Calculated properties

Bi₂Pd₅ in C2/m, structure optimized with r2SCAN, axes chosen so that a > c > b | PBEsol + Boltzmann transport with a constant relaxation time (remark: the same calculation in r2SCAN missed its lab check on Hall coefficients for a constant mean free path) | orientationally averaged weak-field ordinary Hall coefficient at 295 K 0.772 ×10⁻¹⁰ m³/C
Re₄Si₂Y in P4₂/mnm, r2SCAN-optimized geometry | r2SCAN + Boltzmann transport with a constant mean free path (remark: this method missed its lab check; the bands' parts of the mean Hall coefficient nearly cancel, so unequal scattering could change even its sign; so anisotropic that a polycrystal's value can lie far from the mean) | normal Hall coefficient at 295 K (low field along a, negative for n-type conduction) 0.482 ×10⁻¹⁰ m³/C | normal Hall coefficient at 295 K in a weak magnetic field parallel to c (negative for n-type conduction) 0.813 ×10⁻¹⁰ m³/C | orientationally averaged weak-field ordinary Hall coefficient at 295 K 0.592 ×10⁻¹⁰ m³/C
Br₅C₂La₄ in Immm, structure optimized with r2SCAN, axes chosen so that c > b > a | HSE06 + Boltzmann transport with a constant mean free path (remark: the same calculation in r2SCAN missed its lab check; without dispersion, so weakly bound layers or chains may lie too far apart; a component's sign depends on the scattering that is assumed; may not be converged; so anisotropic that a polycrystal's value can lie far from the mean; numerically unsure, as it hardly conducts in one direction) | normal Hall coefficient at 295 K (low field along a, negative for n-type conduction) 39.5 ×10⁻¹⁰ m³/C | ordinary RH (B ∥ b, B → 0, 295 K) -32.0 ×10⁻¹⁰ m³/C | normal Hall coefficient at 295 K in a weak magnetic field parallel to c (negative for n-type conduction) -17.2 ×10⁻¹⁰ m³/C | orientationally averaged weak-field ordinary Hall coefficient at 295 K -3.26 ×10⁻¹⁰ m³/C
Heusler ScNi2Sn in Fm-3m, r2SCAN structure | HSE06 + Boltzmann transport with a constant mean free path (remark: the same calculation in r2SCAN missed its lab check) | low-field ordinary Hall constant at 295 K (positive if hole-like) 3.55 ×10⁻¹⁰ m³/C
Al₃AuLa in I4mm, r2SCAN-optimized geometry | r2SCAN + Boltzmann transport with a constant mean free path (remark: this method missed its lab check) | normal Hall coefficient at 295 K (low field along a, negative for n-type conduction) 3.65 ×10⁻¹⁰ m³/C | normal Hall coefficient at 295 K in a weak magnetic field parallel to c (negative for n-type conduction) 4.47 ×10⁻¹⁰ m³/C | orientationally averaged weak-field ordinary Hall coefficient at 295 K 3.92 ×10⁻¹⁰ m³/C
H₂PdZr₂ in I4/mmm, r2SCAN-optimized geometry | LAK + Boltzmann transport with a constant relaxation time (remark: the same calculation in r2SCAN missed its lab check on Hall coefficients for a constant mean free path) | normal Hall coefficient at 295 K (low field along a, negative for n-type conduction) -0.801 ×10⁻¹⁰ m³/C | normal Hall coefficient at 295 K in a weak magnetic field parallel to c (negative for n-type conduction) 0.369 ×10⁻¹⁰ m³/C | orientationally averaged weak-field ordinary Hall coefficient at 295 K -0.411 ×10⁻¹⁰ m³/C
Nb₅P₄Pd₄ in I4/m, r2SCAN-optimized geometry | PBEsol + Boltzmann transport with a constant mean free path (remark: the same calculation in r2SCAN missed its lab check) | normal Hall coefficient at 295 K (low field along a, negative for n-type conduction) 1.60 ×10⁻¹⁰ m³/C | normal Hall coefficient at 295 K in a weak magnetic field parallel to c (negative for n-type conduction) 5.94 ×10⁻¹⁰ m³/C | orientationally averaged weak-field ordinary Hall coefficient at 295 K 3.05 ×10⁻¹⁰ m³/C
BaPb₆Rh₃ in Cmcm, r²SCAN geometry, c < a < b setting | HSE06 + Boltzmann transport with a constant mean free path (remark: the same calculation in r2SCAN missed its lab check; the mean Hall coefficient's sign depends on the scattering that is assumed; so anisotropic that a polycrystal's value can lie far from the mean) | normal Hall coefficient at 295 K (low field along a, negative for n-type conduction) 0.321 ×10⁻¹⁰ m³/C | ordinary RH (B ∥ b, B → 0, 295 K) 2.94 ×10⁻¹⁰ m³/C | normal Hall coefficient at 295 K in a weak magnetic field parallel to c (negative for n-type conduction) 6.48 ×10⁻¹⁰ m³/C | orientationally averaged weak-field ordinary Hall coefficient at 295 K 3.25 ×10⁻¹⁰ m³/C
As₇Ca₂Ni₁₂ in P-6, r2SCAN-optimized geometry | r2SCAN + SOC + Boltzmann transport with a constant mean free path (remark: the same calculation in r2SCAN missed its lab check; the mean Hall coefficient's sign depends on the scattering that is assumed; so anisotropic that a polycrystal's value can lie far from the mean) | normal Hall coefficient at 295 K (low field along a, negative for n-type conduction) 0.105 ×10⁻¹⁰ m³/C | normal Hall coefficient at 295 K in a weak magnetic field parallel to c (negative for n-type conduction) -1.74 ×10⁻¹⁰ m³/C | orientationally averaged weak-field ordinary Hall coefficient at 295 K -0.511 ×10⁻¹⁰ m³/C
CSnY₃ in Pm-3m, r2SCAN-optimized geometry | HSE06 + Boltzmann transport with a constant relaxation time (remark: the same calculation in r2SCAN missed its lab check on Hall coefficients for a constant mean free path) | low-field ordinary Hall constant at 295 K (positive if hole-like) -7.44 ×10⁻¹⁰ m³/C
Y2Rh3Ge in R-3m, r2SCAN structure | LAK + Boltzmann transport with a constant relaxation time (remark: the same calculation in r2SCAN missed its lab check on Hall coefficients for a constant mean free path; so anisotropic that a polycrystal's value can lie far from the mean) | normal Hall coefficient at 295 K (low field along a, negative for n-type conduction) -1.47 ×10⁻¹⁰ m³/C | normal Hall coefficient at 295 K in a weak magnetic field parallel to c (negative for n-type conduction) 2.91 ×10⁻¹⁰ m³/C | orientationally averaged weak-field ordinary Hall coefficient at 295 K -0.006 ×10⁻¹⁰ m³/C
Ca3Al2Ge2 in Immm, r2SCAN structure, axes a < b < c | HSE06 + Boltzmann transport with a constant mean free path (remark: the same calculation in r2SCAN missed its lab check; a component's sign depends on the scattering that is assumed; so anisotropic that a polycrystal's value can lie far from the mean) | normal Hall coefficient at 295 K (low field along a, negative for n-type conduction) 2.10 ×10⁻¹⁰ m³/C | ordinary RH (B ∥ b, B → 0, 295 K) 0.313 ×10⁻¹⁰ m³/C | normal Hall coefficient at 295 K in a weak magnetic field parallel to c (negative for n-type conduction) 4.30 ×10⁻¹⁰ m³/C | orientationally averaged weak-field ordinary Hall coefficient at 295 K 2.24 ×10⁻¹⁰ m³/C